Simulation summary

1. AuBe (P213), r2SCAN structure: LAK + Boltzmann transport with a constant mean free path (remark: the same calculation in r2SCAN missed its lab check; the mean Hall coefficient's sign depends on the scattering that is assumed) ordinary weak-field Hall coefficient at 295 K (negative if electron-like) 4.13 ×10⁻¹⁰ m³/C
2. CaMo6S8 (R-3), r2SCAN structure: r2SCAN + Boltzmann transport with a constant relaxation time (remark: this method missed its lab check on Hall coefficients for a constant mean free path) ordinary weak-field Hall coefficient at 295 K (negative if electron-like) (field along a) 6.27 ×10⁻¹⁰ m³/C, ordinary weak-field Hall coefficient at 295 K (negative if electron-like) (field along c) 8.07 ×10⁻¹⁰ m³/C, ordinary weak-field Hall coefficient at 295 K (negative if electron-like) (averaged over directions) 6.87 ×10⁻¹⁰ m³/C
3. cubic Laves phase YNi2, after r2SCAN structural relaxation: HSE06 + Boltzmann transport with a constant relaxation time (remark: the same calculation in r2SCAN missed its lab check on Hall coefficients for a constant mean free path; the mean Hall coefficient's sign depends on the scattering that is assumed) ordinary weak-field Hall coefficient at 295 K (negative if electron-like) 1.19 ×10⁻¹⁰ m³/C
4. BaPtSn3 (No. 107), after r2SCAN structural relaxation: HSE06 + Boltzmann transport with a constant mean free path (remark: the same calculation in r2SCAN missed its lab check) ordinary weak-field Hall coefficient at 295 K (negative if electron-like) (field along a) 0.411 ×10⁻¹⁰ m³/C, ordinary weak-field Hall coefficient at 295 K (negative if electron-like) (field along c) 6.28 ×10⁻¹⁰ m³/C, ordinary weak-field Hall coefficient at 295 K (negative if electron-like) (averaged over directions) 2.37 ×10⁻¹⁰ m³/C
5. K (Fm-3m): PBEsol + Boltzmann transport with electron-phonon scattering (remark: the same calculation in r2SCAN missed its lab check on Hall coefficients for a constant mean free path) ordinary weak-field Hall coefficient at 295 K (negative if electron-like) -4.44 ×10⁻¹⁰ m³/C, phonon-limited Hall mobility at 295 K 86 cm²/(V s)
6. Nb7P4 (No. 12), r²SCAN geometry, b < c < a setting: PBEsol + Boltzmann transport with a constant mean free path (remark: the same calculation in r2SCAN missed its lab check) ordinary weak-field Hall coefficient at 295 K (negative if electron-like) (averaged over directions) -2.95 ×10⁻¹⁰ m³/C
7. TaReSi (Ima2), r2SCAN structure, axes c < a < b: HSE06 + Boltzmann transport with a constant mean free path (remark: the same calculation in r2SCAN missed its lab check) ordinary weak-field Hall coefficient at 295 K (negative if electron-like) (field along a) 3.52 ×10⁻¹⁰ m³/C, ordinary weak-field Hall coefficient at 295 K (negative if electron-like) (field along b) -11.8 ×10⁻¹⁰ m³/C, ordinary weak-field Hall coefficient at 295 K (negative if electron-like) (field along c) 1.88 ×10⁻¹⁰ m³/C, ordinary weak-field Hall coefficient at 295 K (negative if electron-like) (averaged over directions) -2.13 ×10⁻¹⁰ m³/C
8. LaMg4Cu (P-62m), r2SCAN structure: HSE06 + Boltzmann transport with a constant mean free path (remark: the same calculation in r2SCAN missed its lab check; so anisotropic that a polycrystal's value can lie far from the mean) ordinary weak-field Hall coefficient at 295 K (negative if electron-like) (field along a) 1.55 ×10⁻¹⁰ m³/C, ordinary weak-field Hall coefficient at 295 K (negative if electron-like) (field along c) 9.10 ×10⁻¹⁰ m³/C, ordinary weak-field Hall coefficient at 295 K (negative if electron-like) (averaged over directions) 4.07 ×10⁻¹⁰ m³/C
9. rock-salt YS, after r2SCAN structural relaxation: LAK + Boltzmann transport with a constant relaxation time (remark: the same calculation in r2SCAN missed its lab check on Hall coefficients for a constant mean free path) ordinary weak-field Hall coefficient at 295 K (negative if electron-like) -2.24 ×10⁻¹⁰ m³/C
10. Ti3Pd5 (No. 123), after r2SCAN structural relaxation: r2SCAN+SOC + Boltzmann transport with a constant mean free path (remark: the same calculation in r2SCAN missed its lab check; the lattice has imaginary phonons at 295 K in one or more functionals; the mean Hall coefficient's sign depends on the scattering that is assumed; so anisotropic that a polycrystal's value can lie far from the mean) ordinary weak-field Hall coefficient at 295 K (negative if electron-like) (field along a) 0.184 ×10⁻¹⁰ m³/C, ordinary weak-field Hall coefficient at 295 K (negative if electron-like) (field along c) 0.976 ×10⁻¹⁰ m³/C, ordinary weak-field Hall coefficient at 295 K (negative if electron-like) (averaged over directions) 0.448 ×10⁻¹⁰ m³/C
11. NbCoSi (No. 62), r2SCAN-optimized geometry with lattice parameters b < a < c: HSE06 + Boltzmann transport with a constant mean free path (remark: the same calculation in r2SCAN missed its lab check; the mean Hall coefficient's sign depends on the scattering that is assumed) ordinary weak-field Hall coefficient at 295 K (negative if electron-like) (field along a) -8.21 ×10⁻¹⁰ m³/C, ordinary weak-field Hall coefficient at 295 K (negative if electron-like) (field along b) 10.2 ×10⁻¹⁰ m³/C, ordinary weak-field Hall coefficient at 295 K (negative if electron-like) (field along c) 3.12 ×10⁻¹⁰ m³/C, ordinary weak-field Hall coefficient at 295 K (negative if electron-like) (averaged over directions) 1.71 ×10⁻¹⁰ m³/C
12. YRh3C (No. 221), after r2SCAN structural relaxation: LAK + Boltzmann transport with a constant mean free path (remark: the same calculation in r2SCAN missed its lab check; the mean Hall coefficient's sign depends on the scattering that is assumed) ordinary weak-field Hall coefficient at 295 K (negative if electron-like) -10.0 ×10⁻¹⁰ m³/C